First-principles data

When Mn substituting for Ge in hexagonal-diamond Ge (space group P63/mmc) (1 in 48) is calculated with r2SCAN meta-GGA (remark: doubtful: the moment doesn't fit the electron count, so bands are partly filled on this k-mesh), the net spin moment of the cell is 3.5 μB and the largest spin moment on one atom is 3.552 μB.